O vacancy with 2 added H atoms near the amorphous SiO2/amorphous InGaZnO4 interface, within non-crystalline InGaZnO4, 6.3 Å from interface no. 2
functional: HSE06
remark: one site in one model; an unsure charge correction; a lower structure may be missing; the passivant doesn't stay bonded at the defect; includes a wider rearrangement of the stack; its depth differs with its charge; not checked against measurements
binding energy relative to 2 separated H interstitials 6.0 Å deep in amorphous InGaZnO4 (positive for binding), with the Fermi level at the a-InGaZnO4 VBM: -0.22 eV
binding energy of 2 H atoms relative to separate interstitials 6.0 Å into amorphous InGaZnO4 (positive if bound), Fermi level in the middle of the amorphous InGaZnO4 band gap: -0.22 eV
binding energy (positive if bound) relative to 2 separate atoms of interstitial H 6.0 Å into the amorphous InGaZnO4, Fermi level at the CBM of amorphous InGaZnO4: -0.22 eV